Simulation summary

crystal, symmetry, theory, volume [Å³/atom]
Nb₄GaB, P4/mcc, DFT-r2SCAN, 15.4